Calculations on a neutral Sb vacancy (8-fold site) in KMg4Sb3 (P4/mmm) (32-atom cell, from the pure elements) with LDA (remark: doubtful: it includes the strain energy of another functional's geometry) yield a formation energy of 2.7 eV.